Calculated properties

| Crystal | Symmetry | System | Method | Change in volume [%] |
|---|---|---|---|---|
| ordered Na0.5Li0.5BO2 | I-4 | P = 6 GPa | PBE | -3.695 |
| LiZn | R-3m | at 1.5 GPa | PBEsol | -3.164 |
| Ni2SeO | P4/mmm | P = 2.5 GPa | PBEsol | -1.722 |
| ordered Sr0.5Ca0.5AlO3 | P4/mmm | P = 9 GPa | PBE | -5.093 |
| BiNbO4 | I-4m2 | at 5 GPa | PBE | -3.262 |
| RbCuMnN2 | P-4m2 | P = 1.5 GPa | PBE | -2.257 |
| CdTi4P4S | I4/mmm | P = 8 GPa | PBEsol | -7.757 |
| Si3C | P3m1 | at 1.5 GPa | PBEsol | -1.947 |
| CuNi | P-6m2 | at 5 GPa | PBE | -2.727 |
| AlB3N3P | P3m1 | P = 1 GPa | PBE+D3(BJ) | -0.605 |
| Zr2HfO6 | P-3m1 | at 7.5 GPa | PBE | -2.902 |
| In2Al2BN5 | R3m | at 3 GPa | PBE | -1.795 |
| ordered Ge0.5Si2Sn0.5C2 | P3m1 | P = 2 GPa | rev-vdW-DF2 | -2.577 |
| PbHgTe2 | R-3m | P = 2 GPa | r²SCAN | -3.897 |
| Zr5CN4 | R-3m | P = 2 GPa | PBEsol | -0.751 |
| GaB5N3P3 | P3m1 | P = 4.5 GPa | r2SCAN+D3(BJ) | -3.397 |